rhombohedral lithium hexafluorobismuthate (space group R-3) by PET-MAD-S 1.6 (machine-learned potential) => energy of formation -2.37 eV/atom
FeAl2B6 (space group R-3m) by r²SCAN (remark: doubtful: it includes the strain energy of another functional's geometry) => energy of formation -0.06 eV/atom
orthorhombic NbSi₄Ti₃ (space group Pmmm) by PBE (remark: doubtful: it includes the strain energy of another functional's geometry) => energy of formation -0.46 eV/atom
monoclinic B₂C₃Ca₄Fe₃ (space group C2/m) by PBE => energy of formation 0.11 eV/atom
Zn4Hg2SeSTe4 (space group C2) by PBEsol => energy of formation -0.34 eV/atom
Si5C3Ge2 (space group P3m1) by PBEsol (remark: doubtful: it includes the strain energy of another functional's geometry) => energy of formation 0.11 eV/atom
monoclinic Hf₂O₈SiTi (space group Pm) by PBEsol => energy of formation -3.21 eV/atom
monoclinic CrF₁₀Mg₂Mn (space group P2₁/c) by PBE+U => energy of formation -3.29 eV/atom
tetragonal AuNiPdZn (space group P4₂22) by SCAN (remark: doubtful: it includes the strain energy of another functional's geometry) => energy of formation -0.20 eV/atom
monoclinic GaN₈Sc₃Y₄ (space group P2/m) by PET-OMat-S (machine-learned potential) => energy of formation -1.56 eV/atom
hexagonal AgRu₃Si₂ (space group P6/mmm) by SevenNet-l3i5 (machine-learned potential) => energy of formation -0.02 eV/atom
trigonal AsIn₃Sb₂ (space group P3m1) by PBEsol => energy of formation -0.10 eV/atom
YPd3Ge (space group P4mm) by PBE => energy of formation -0.75 eV/atom
PrSbTe (space group P4/nmm) by PBE => energy of formation -1.21 eV/atom
NiIn2 (space group I4/mcm) by SevenNet-0 (machine-learned potential) => energy of formation -0.16 eV/atom
β-tin nitride by MS2 (remark: doubtful: it includes the strain energy of another functional's geometry) => energy of formation 0.20 eV/atom